DFT results

Formula  Symmetry  Case  Theory  Remark  Result
amorphous indium gallium zinc oxide (In:Ga:Zn = 5:1:3 in atomic ratio) with interstitial oxygen  -  site relaxing to a peroxide at q = 0, with O–Ga = 1.87 Å and O–In = 2.20 Å on one O, O–Zn = 1.98 and 2.07 Å on the other  r²SCAN  a learned potential made the glass; not checked against measurements, and a related check on crystals missed; a single hole may be bound too weakly; one site in one model  effective correlation energy U 0.02 eV
amorphous SiO₂ bearing 4.1 silicon-bound CH₃ groups per square nanometer  -  surface Si atom (bonded to 2 O and C, and to C of the adsorbate; 1.8 Å below the adsorbate-free surface's top heavy atom) beside reacted AlMe3 (split into C2H6Al (on O) and CH3 (on Si)), adsorbed at an areal density of 0.69/nm²  r2SCAN on r2SCAN+rVV10 geometries  one small patch, and a learned potential made the glass; other products may be lower  Bader charge of Si (ground state) 3.02 e; Bader charge of Si (with the core hole, counting its charge) 2.61 e
neutral Sc–O bond hydrolysis in Sc(OH)₂(H₂O)–OSc(OH)₂(H₂O) (Sc₂O₃ cluster model) in water  -  hydrolysis pathway, in pure water, 3 extra water molecules treated explicitly  PBE0-D3(BJ)/SMD//B3LYP-D4  this method missed its lab check; the metal has fewer neighbors than in many solids, so may react far more easily than its film; the metal may hold too few waters; ωB97M-V's barriers on metals are below measured ones; forms with a further bridge, which can be much lower, were left out  Gibbs energy barrier at 25 °C (largest rise from the reactants or any minimum reached first) 35.0 kJ/mol; log10 of the Eyring rate per bond in s⁻¹ (25 °C, in pure water) 6.7
aqueous [Zr(C2H3O2)(OH)4(H2O)]⁻  -  octahedral, singlet, ligand bound by 1 carboxyl O; ligand, in any protonation state: acetate  B3LYP-D4/C-PCM with 12 explicit outer waters  -  mean bond length from Zr to the ligand's carboxyl O 2.181 Å; mean bond length from Zr to hydroxide 2.062 Å; mean bond length from Zr to water 2.393 Å; number of hydrogen bonds donated to the outer waters 5; number of hydrogen bonds accepted from the outer waters 9
the reaction Al(CH3CH(CH2)CH3)3Cl* + Ti(N(CH3)2)2Cl* → Ti(CH3CH(CH2)CH3)(N(CH3)2)2Cl* + Al(CH3CH(CH2)CH3)2Cl* on Al-terminated Al3Ti(110)  -  -  RPBE//rev-vdW-DF2  only an estimate, as no saddle converged  activation barrier from the separately adsorbed reactants 1.92 eV
a-In-Ga-O (cation ratio In:Ga = 2:1)  -  O atom (of a hydroxyl; neighbours In at 2.10 Å (which has 6 O), In at 2.17 Å (5 O); H at 0.966 Å; 0.97 Å from the defect) at interstitial H (charge -1; as a hydroxyl; nearest metals In at 2.4 Å, In at 2.5 Å, In at 2.6 Å, Ga at 2.8 Å and In at 3.1 Å)  r2SCAN ΔSCF  a learned potential made the glass; the structure isn't a minimum in HSE06; it may ionize in a larger cell; metals trap two of the electrons, and in HSE06 such forms are almost never as stable as charge +1; without the cell's charged background, about 0.2 eV higher per unit of positive charge  core-level O 1s binding-energy shift (relative to its element's mean in the defect-free film) 0.23 eV
Si-alloyed polar Pca2₁ HfO₂ with Si on 6.25% of cation sites  -  (111) film, +2% biaxial strain, Hf₃₀Si₂O₆₄ SQS cell, homogeneous polarization switching with polar and spacer layers interchanged  r2SCAN+rVV10  this method missed its lab check; the polar phase is strongly distorted; another path to the same state is lower; real films switch at far lower fields  intrinsic coercive field from the path's steepest slope (forward) 7.0 MV/cm; intrinsic coercive field from the path's steepest slope (backward) 9.8 MV/cm
HNMe2 adsorbed on hydroxylated rutile SnO2(110), with 4.7 terminal OH and 4.7 bridging OH per nm²  -  coverage 0.78 per nm², intact  r2SCAN+rVV10  -  shortest hydrogen bond (O-H···N, from the surface's H to the acceptor) 1.61 Å
gas-phase abstraction Ru(C6H6)(chd) + Cl → Ru(cyclo[CH2CHCHCHCHCH])(C6H6) + HCl  -  chd: 1,3-cyclohexadiene  transition-state theory with Eckart tunneling on PW6B95-D3(BJ)//ωB97X-D3(BJ)  not checked against measurements; in ωB97M-V at 300 °C it's limited by collisions, so only an upper bound; overstated, as the saddle lies below the reactants  log10 of the rate constant in cm³ molecule⁻¹ s⁻¹ (100 °C, high-pressure limit) -9.4; log10 of the rate constant in cm³ molecule⁻¹ s⁻¹ (200 °C, high-pressure limit) -9.4; log10 of the rate constant in cm³ molecule⁻¹ s⁻¹ (300 °C, high-pressure limit) -9.3; log10 of the rate constant in cm³ molecule⁻¹ s⁻¹ (400 °C, high-pressure limit) -9.3
gaseous Hf(OH)3  -  name: trihydroxohafnium  ωB97M-V//ωB97X-D3(BJ)  not checked against measurements  vertical ionization energy 6.60 eV; adiabatic ionization energy 6.38 eV; vertical electron affinity 0.25 eV; adiabatic electron affinity 0.44 eV; anion vertical detachment energy 1.12 eV
gas-phase reaction Sn(NEt2)2 → SnH(NEt2) + EtN=CHMe  -  -  PBE0-D3(BJ)  -  magnitude of the transition state's imaginary frequency 708 cm-1; C-H distance in the transition state (breaking bond) 1.722 Å; Sn-N distance in the transition state (breaking bond) 2.293 Å; Sn-H distance in the transition state (forming bond) 1.897 Å
amorphous In-Ga-Zn-O (In:Ga:Zn = 3:1:1)  -  O atom (neighbours Ga at 1.83 Å (which has 3 O), In at 2.10 Å (6 O), In at 2.21 Å (5 O); 3.01 Å from the defect) at an O vacancy (charge +1; the missing O was bonded to 2 In, 1 Ga and 1 Zn; nearest metals Ga at 1.6 Å, In at 2.2 Å, In at 2.3 Å, Zn at 2.6 Å and Ga at 3.2 Å)  r²SCAN  a learned potential made the glass; the structure isn't a minimum in HSE06; it may ionize in a larger cell; this form is never the stable one in HSE06  net s spin on the atom (in its PAW sphere) 0.005 electrons; net p spin on the atom (in its PAW sphere) 0.041 electrons
Si dangling bond (backed by two Si and one O) with added F near the interface of HfO2/SiO2 on Si(001) (model 2)  -  distance from interface 4 0.6 Å, within Si, underside (001) face adjoining SiO₂  HISS  one site in one model; the site was built around H, so may be tight; a lower structure may be missing; not checked against measurements  binding energy (positive if bound) relative to a free F atom (charge 0 before and after) 6.30 eV; binding energy (positive if bound) relative to a free F atom (Fermi level at the VBM of Si) 6.00 eV; binding energy (positive if bound) relative to a free F atom (Fermi level at mid-gap of Si) 6.30 eV; binding energy (positive if bound) relative to a free F atom (Fermi level at the CBM of Si) 6.30 eV
180° ferroelectric domain wall parallel to (100) in the polar orthorhombic (Pca2_1) phase of HfO₂  -  tetragonal distortion pattern preserved, polar layers aligned, strain perpendicular to the polar axis of 0% along a and +3% along b  HSE06 on r2SCAN+rVV10 geometries  not checked against measurements  calculated band gap (of a single domain, on the supercell's k-mesh) 6.05 eV; calculated band gap (with the walls, on the supercell's k-mesh) 5.89 eV; valence band edge relative to a single domain's 0.04 eV; conduction band edge relative to a single domain's -0.12 eV
gaseous As(vinyl)  -  name: vinylarsenic  ωB97X-D3(BJ)  -  zero-point energy 1.130 eV; lowest harmonic wavenumber 282 cm-1; highest harmonic wavenumber 3233 cm-1
gas-phase dissociation AlMe2(StBu) → AlMe2 + StBu  -  -  PBE0-D3(BJ)//ωB97X-D3(BJ)  not checked against measurements  bond dissociation energy at 0 K 3.85 eV
an isolated pair of neutral Si and Cl atoms  -  lowest electronic state found, relative to the separate atoms  scalar-relativistic Hartree-Fock  not checked against measurements  interaction energy (0.125 Å apart) 11913.1 eV; interaction energy (0.15 Å apart) 8708.3 eV; interaction energy (0.2 Å apart) 5042.8 eV; interaction energy (0.25 Å apart) 3171.7 eV; interaction energy (0.3 Å apart) 2147.2 eV; interaction energy (0.35 Å apart) 1552.2 eV
cubic In₂RhLi  Fm-3m  DFT-r2SCAN optimised crystal structure  HSE  -  mean Fermi velocity 11.4 ×10⁵ m/s
Ge(SiH₃)₂(OH)-SiH₃ + H₂O₂ reaction in water (Ge–Si bond oxidation, cluster model of SiGe)  -  stepwise oxidation mechanism, 3 additional explicit waters, etchant concentration 1 mol/L  ωB97M-V/SMD//B3LYP-D4  this method missed its lab check; ωB97M-V's barriers for Ge and SiGe are far above those from measured etch rates  Gibbs energy barrier at 25 °C (largest rise from the reactants or any minimum reached first) 104.5 kJ/mol; log10 of the Eyring rate per bond in s⁻¹ (25 °C, 1 mol/L of etchant) -5.5; log10 of the second-order Eyring rate constant per bond in L mol⁻¹ s⁻¹ (25 °C, dilute limit) -5.5
SiO2 on Si(001) (model 3)  -  Si atom (bonded to 1 O at 1.64 Å and 3 Si at 2.33 to 2.35 Å; 2.9 Å from the defect's centre; 2.4 Å into the Si from the interface) at a regular Si-Si bond with added F (charge -1; 0.4 Å into the Si from the interface) in a stack  HSE  one small model of the interface; the passivant doesn't stay bonded at the defect; the named bond stays whole, and another breaks  intrinsic-atomic-orbital (IAO) charge of Si (ground state) 0.47 e
Ti-alloyed polar Pca2₁ HfO₂ with Ti on 6.25% of cation sites  -  mechanically free, single Hf₃₀Ti₂O₆₄ SQS, monodomain, long axis as 1, polarization as 3, sign of P taken from the fluorite reference  HSE  not checked against measurements  piezoelectric constant d33 -2.3 pm/V; piezoelectric constant d31 -9.0 pm/V; piezoelectric constant d32 -1.9 pm/V; piezoelectric constant d15 -7.6 pm/V; piezoelectric constant d24 4.5 pm/V; piezoelectric constant d33,f of a clamped film (along c) -4.42 pm/V
amorphous Al₂O₃ surface bearing 7.2 OH groups per nm²  -  reaction [C5H7O2]* + Mo(NMe2)4 → NMe2* + [C5H7O2]Mo(NMe2)3* (Mo(NMe2)4 = tetrakis(dimethylamido)molybdenum) at a full inhibitor layer of acetylacetone (enol) (bound by Hacac + OH* → C5H7O2* + H2O; 3.6 per nm²), surface cell area 1.11 nm², p = 10 Pa  transition-state theory on HSE06-D3(BJ)//r2SCAN+rVV10  not checked against measurements; a higher saddle may lie on the way; from a constrained structure, not a true saddle; in the adsorbed product the ligand only bridges to the surface; one patch of a glass that a learned potential made; the product can fall back, so it assumes a further step that takes 1 s; the slab has a lower form; with estimated vibrations  log10 of the net rate per site in s⁻¹, ignoring competing reactions (150 °C) -40.4; log10 of the net rate per site in s⁻¹, ignoring competing reactions (250 °C) -36.2; log10 of the net rate per site in s⁻¹, ignoring competing reactions (350 °C) -33.4
amorphous Si₃N₄ with 4.3 NH₂ and 4.3 NH per 100 Å² of surface  -  reaction N-H* + SiMe2(nOct)(NMe2) → N-SiMe2(nOct)* + HNMe2 (SiMe2(nOct)(NMe2) = (dimethylamino)dimethyl(octyl)silane), surface cell area 2.33 nm², p = 10 Pa  transition-state theory on rev-vdW-DF2//r2SCAN+rVV10  this method missed its lab check on sticking probabilities; its edge-sharing tetrahedra may be unusually reactive; one patch of a glass that a learned potential made; the slab has a lower form  Arrhenius activation energy of the reaction from the adsorbed state (250 °C) 1.42 eV; log10 of the rate constant of the reaction from the adsorbed state in s⁻¹ (250 °C) -2.5; log10 of the reverse rate constant in s⁻¹ (250 °C) -4.3; log10 of the reaction probability per collision (250 °C) -14.4
gaseous CF3CH=CHF  -  name: (E)-1,3,3,3-tetrafluoropropene  ωB97M-V//ωB97X-D3(BJ)  -  C 2p share of the orbital emptied by vertical ionization 76 %; F 2p share of the orbital emptied by vertical ionization 19 %; share of the orbital emptied by vertical ionization that lies outside the free atoms' occupied shells 5 %; root-mean-square radius of the orbital emptied by vertical ionization 1.4 Å
gas-phase reaction between Al(CH₃)₃ and CH₃ yielding Al(CH₂)(CH₃)₂ and CH₄ by abstraction  -  -  ωB97X-D3(BJ)  -  C-H distance (reacting bond in the first reactant) 1.10 Å; C-H Mayer bond order (reacting bond in the first reactant) 0.94; Hirshfeld charge on the Al in the first reactant 0.59 e; Hirshfeld charge on the C at the reaction site in the first reactant -0.32 e
gaseous SnMe(OH)3  -  name: trihydroxo(methyl)tin  binary-encounter-Bethe (BEB) theory on Hartree-Fock orbitals with an ωB97M-V threshold  not checked against measurements  total electron-impact ionization cross section at 100 eV 11.0 Å²; total electron-impact ionization cross section at 200 eV 9.16 Å²; total electron-impact ionization cross section at 500 eV 5.57 Å²; total electron-impact ionization cross section at 1000 eV 3.42 Å²
CH₃CH(CH₂)NC(CH₃)NCH(CH₃)CH₃(ads) → CH₃CH(CH₃)NC(CH₃)NC(CH₂)CH₃(ads) + H(ads) on Al-terminated θ-phase CuAl₂(001)  -  -  RPBE//rev-vdW-DF2  -  activation barrier from the adsorbed reactant 1.10 eV
otherwise hydrogen-terminated silicon (001)-2×1 surface in which the first atom shares its dimer with one carbon atom  -  reaction Cl* + H* → HCl(g) (recombinative desorption) at neighbouring atoms of two dimers in one row (Si-Cl and Si-H), surface cell area 2.36 nm²  HSE06-D3(BJ)//r2SCAN+rVV10  not checked against measurements; a state with two lone dangling bonds may have a lower, spin-polarized form  reaction energy (to the separated products) 3.32 eV; reaction energy (to the adsorbed products, before desorption) 3.11 eV; desorption energy of the gaseous product 0.21 eV
bare (111) face of platinum  -  MoO2Cl2 adsorbed on a full inhibitor layer of bis(dimethylamino)dimethylsilane (bound by SiMe2(NMe2)2 → SiC6H17N2* + ½ H2; 1.2 per nm²), 1.67 nm² surface unit cell  transition-state theory on rev-vdW-DF2//r2SCAN+rVV10  not checked against measurements; with estimated vibrations  Arrhenius activation energy of molecular desorption (400 °C) 1.21 eV; log10 of the rate constant of molecular desorption in s⁻¹ (250 °C) 5.7; log10 of the rate constant of molecular desorption in s⁻¹ (400 °C) 8.3; log10 of the rate constant of molecular desorption in s⁻¹ (550 °C) 10.0
N_O defect in a-In-Ga-Zn-O with a cation ratio of In:Ga:Zn = 3:2:1  -  O site, original bond lengths Ga–O 1.89 Å, Zn–O 1.94 Å, In–O 2.18 and 2.49 Å, E_F at the CBM, referenced to ½N₂ and ½O₂  HSE  a learned potential made the glass; not checked against measurements, and a related check on crystals missed; a single hole may be bound too weakly; one site in one model  formation energy (charge 0) 4.79 eV
amorphous-phase In₂O₃  -  In atom (with a share of the trapped electrons; neighbours O at 2.07, 2.13 and 2.32 Å; nearest metal In at 2.99 Å; 2.37 Å from the defect) at an O vacancy holding one H (charge -1; as H on metal; the missing O was bonded to 3 In; nearest metals In at 2.1 Å, In at 2.4 Å, In at 2.5 Å, In at 3.2 Å and In at 3.6 Å)  r²SCAN  not checked against measurements; a learned potential made the glass; it may ionize in a larger cell; metals trap two of the electrons, and in HSE06 such forms are almost never as stable as charge +1; includes a lasting rearrangement of the glass; without the cell's charged background, about 0.2 eV higher per unit of positive charge; with the core hole its sign may differ  initial-state In 1s binding-energy shift (relative to its element's mean in the defect-free film) 0.12 eV; initial-state In 1s binding-energy shift (relative to the same atom without the defect) 0.04 eV
Pca2₁ ZrO₂ with 3.12% Zn on cation sites, compensated by vacancies on 1.56% of O sites  -  coherently strained (001) film, -2% biaxial, disorder represented by one Zr₃₁ZnO₆₃ quasirandom cell, single ferroelectric domain, 1-axis long, 3-axis parallel to the fluorite-referenced polarization  GGA-PBEsol  not checked against measurements  elastic constant C11 403 GPa; elastic constant C22 360 GPa; elastic constant C33 385 GPa; elastic constant C23 142 GPa; elastic constant C13 131 GPa; elastic constant C12 182 GPa